Calculated properties

Crystal, Symmetry, System, Theory, Remark, Result
gallium(III) nitride, -, "iron at the gallium position next to phosphorus at the nitrogen position, charge -1, spin 2, about Cs symmetry, nucleus: P with 3 Ga at 2.20 Å and 1 Fe at 2.25 Å, part of the defect, 2.25 Å from the atom with the most spin", DFT-HSE06, -, Voronoi atomic spin population ρ 0.060 electrons; local s-channel spin population (PAW-sphere projection) 0.010 electrons; site-projected net spin of p character (PAW sphere) 0.015 electrons; integrated d spin density inside the atomic PAW sphere 0.005 electrons
O-doped cubic BN (F-43m) with 3.12% of the N sites substituted (2.7×10²¹ cm⁻³), -, "periodic charge-neutral doping, pristine r2SCAN lattice constants, SOC not included", TASK on r2SCAN geometries, the same calculation in HSE06 missed its lab check, "electron effective mass from the plasma frequency (undoped host, rigid bands, same n) 0.420 m₀; unscreened plasma frequency ħω_p (rigid-band model of the undoped host, same electron density) 2.95 eV"
gallium(III) arsenide, -, "nitrogen at the arsenic position next to interstitial hydrogen, total spin moment of 1 μB in the 0 charge state and 0 μB in the -1 charge state, with a metastable structure in the -1 charge state", DD-r2SCAN, one charge would lose its carrier to a band; such values missed their lab check, "vertical defect-to-conduction-band transition energy, initial charge -1 0.32 eV; vertical luminescence energy for valence-band hole capture, initial defect charge -1 1.03 eV"
Si–N bond cleavage in Si(NH2)3-NH2 (silicon nitride cluster model) via acid hydrolysis with aqueous H3O⁺, -, "1 M etchant, 4 more waters treated explicitly, associative channel", PBE0-D3(BJ)/SMD//B3LYP-D4, this method missed its lab check; the change with temperature is unreliable; ωB97M-V's Si-N barriers are far below those from measured etch rates, per-bond log10 TST rate (rate in s⁻¹) for 1 M etchant at T = 80 °C 7.3; per-bond log10 TST rate (rate in s⁻¹) for 1 M etchant at T = 160 °C 8.7
(001)-oriented polar orthorhombic Hf0.5Zr0.5O2 (space group Pca2_1) between short-circuited titanium-terminated TiN(111) electrodes, -, "8 cation planes thick, ordered alloy, rock-salt TiN strained to fit the film, abrupt single-domain model, polarization counted from cubic fluorite, with Nb in place of all the outermost cations and 1/2 O added for each outermost cation at its top interface, polarized away from the top interface, planes counted from the interface that the polarization points away from", r2SCAN+rVV10, not checked against measurements; the film became distorted at an interface, "avg. cation Bader charge, cation plane no. 1 2.05 e; avg. cation Bader charge, cation plane no. 2 2.66 e; avg. cation Bader charge, cation plane no. 3 2.67 e; avg. cation Bader charge, cation plane no. 4 2.67 e; avg. cation Bader charge, cation plane no. 5 2.67 e; avg. cation Bader charge, cation plane no. 6 2.64 e"
NaCl, Fm-3m, "in tension along [100], other stresses relaxed", RPBE, -, "σ_true (tension, ε = 9.4%) 1.50 GPa; σ_true (tension, ε = 10%) 1.53 GPa"
gaseous W(CO)5(py)⁺, -, cation of: pentacarbonyl(pyridine)tungsten, ωB97M-V//ωB97X-D3(BJ), -, ground-state spin multiplicity (2S + 1) 2
Si (Fd-3m) with O on 0.781% of the Si sites (3.9×10²⁰ cm⁻³), -, "periodic array of neutral dopants, at the undoped r2SCAN lattice, site symmetry mm2, no spin-orbit coupling", LAK on r2SCAN geometries, not checked against measurements, "electron–dopant coupling strength (RMS matrix element × cell volume, Δk = 0.58 Å⁻¹, 0.04 eV from the CB edge) 76 eV Å³"
2×1-reconstructed Si(001) with all other surface sites terminated by H, -, "reaction GeH3SiH3(g) → GeH3* + SiH3* (dissociative adsorption) at the two atoms of one dimer (bare Si and bare Si), cell area 2.36 nm²", transition-state theory on rev-vdW-DF2//r2SCAN+rVV10, r2SCAN+rVV10 missed its lab check on barriers; a lower path may exist, decadic logarithm of the unimolecular rate constant (s⁻¹) for reaction of the adsorbed complex at 800 °C 8.8; decadic logarithm of the unimolecular rate constant (s⁻¹) for reaction of the adsorbed complex at 1000 °C 9.4
HfF4(-111), -, "reaction Hf* + 4 F* + 2 HNMe2(g) → Hf vacancy + HfF2(NMe2)2(g) + 2 HF(g) at a top Hf atom (originally bonded to 6 F), 1.78 nm² cell", r2SCAN+rVV10, this method missed its lab check on which materials etch, overall ΔE per removed atom 5.22 eV
hydroxylated w-ZnO(0001) with a bridging OH coverage of 5.6 nm⁻², -, "surface O atom (bonded to H and Zn; accepting an H bond from O; 0.6 Å above the adsorbate-free surface's top heavy atom) beside the adsorbed product of the step O-H* + ZrCp(NMe2)3 → O-Zr(C5H5)(NMe2)2* + HNMe2, adsorbed at a surface density of 0.92 × 10¹⁴ per cm²", r2SCAN+rVV10, the slab has an unscreened polarization field; the product may have lower forms, O–H bond length 0.96 Å; O–Zn bond length 1.93 Å; H···A hydrogen-bond length (accepted from O) 1.59 Å
the gas-phase protolysis SiH(N(CH3)2)3 + HBr → SiBr(N(CH3)2)3 + H2, -, -, PW6B95-D3(BJ)//ωB97X-D3(BJ), the same calculation in ωB97M-V missed its lab check on activation energies, enthalpy of the singlet transition state relative to the separated reactants at 298 K 84.4 kJ/mol